DFT-PBEsol run on K2Te (Fm-3m), +2% uniaxial strain along [001], other dimensions held finished: energy relative to the unstrained cell = 0.675 meV/atom, uniaxial stress, positive in tension = 0.480 GPa